r2SCAN run on C3Hf7 in #166, neutral Va_Hf center (site 2 of 4), 30 atoms/cell finished: DOS within ~0.4 eV of EF = 0.611 states/eV per atom
HSE06+D3(BJ) run on Sn3PtS5Te3 in Cm, In substituting for Sn (site 1 of 3), 1 in 6 finished: DOS within ~0.4 eV of EF = 0.097 states/eV per atom
r2SCAN run on CdS2TeZn2 in #156, (11-20)-oriented surface, 10.2-Å-thick slab finished: ionization energy = 5.59 eV
LDA run on AlGaIn2Te4 in #121, (100)-oriented surface, 16.6-Å-thick slab (remark: doubtful: the cells may differ in a second way, such as a distortion that only some of them made, so their differences needn't come from the stated change) finished: electron affinity χ = 5.03 eV